First-principles data

Mo3GeSi5 (space group #44), (110) surface, 12.2-Å-thick slab | r²SCAN | E_vac − EF 4.53 eV
Co2CuAgAl4 (space group C222) | WC | average volume per atom 13.0 Å³/atom
RhScLaSi2 (space group #119) | TASK | D(E) averaged from about 0.2 eV below to about 0.2 eV above EF 0.464 states/eV per atom
Pd7SnTe8 (space group #10), mid pair | rev-vdW-DF2 (remark: doubtful: it includes the strain energy of another functional's geometry) | pair interaction energy (negative = attractive) -0.207 eV
AuCu2Ag5 (space group #25) | EAM (force field) | average volume per atom 15.9 Å³/atom
InZr2Mg (space group #123), Sn dopant on an In site (SnIn), site fraction 1/8 | GGA-PBEsol | D(E) averaged from about 0.4 eV below to about 0.4 eV above EF 0.823 states/eV per atom
GaReSi (space group #129) | GGA-PBEsol | formation energy from the elements -0.37 eV/atom
RuHfSi (space group #62), (010) surface, 8.1-Å-thick slab | vdW-DF-cx | E_vac − EF 4.60 eV
Co8BC3 (space group #12) | r²SCAN (remark: doubtful: the cells may be in different spin or electronic states, so their differences needn't come from the stated change) | isotropic shear modulus μ (Hill approximation) 80.74 GPa | Hill-averaged Young's modulus 216.1 GPa
Nb2Te3 (space group #11), (110) surface, 9.5-Å-thick slab | MS0 | ionisation energy 3.80 eV
Al6Cu2RuW (space group #5), Ni dopant on a Cu site (NiCu) (14-fold site), site fraction 1/6 | HSE | substitution energy E_sub -0.93 eV
NiPuC2 (space group #38), (010) surface, 4.5-Å-thick slab | HSE03 | D(E) averaged from about 0.2 eV below to about 0.2 eV above EF 0.175 states/eV per atom | spin polarization near EF 21.90 % | largest atomic spin magnetic moment 4.488 μB